Computed values

monoclinic ZnMnCd2Te4 (Cm) | DFT (PBE) (remark: doubtful) | maximum spin magnetic moment on a single atom 4.255 Bohr magnetons